Calculated properties

When the PdAgSn$_{4}$ (1 0 1) surface (P4/mmm) (15.1 Å slab) is calculated with DFT (PBEsol), the average DOS within approximately ±0.2 eV of the Fermi level is 0.487 states/eV per atom.